According to rev-vdW-DF2, cleavage of the AlH–dmap bond of adsorbed AlH(dmap) on the Al-terminated (10-11) surface of Ni2Al3 (dmap: 1-dimethylamino-2-propoxide) (remark: DFT didn't follow the whole path) has a Al-N distance in the transition state (breaking bond) of 3.27 Å, a magnitude of the transition state's imaginary frequency (rigid slab) of 28 cm-1, a net Bader charge on the adsorbate in the transition state of -1.38 e and a zero-point correction to the forward barrier of -0.10 eV.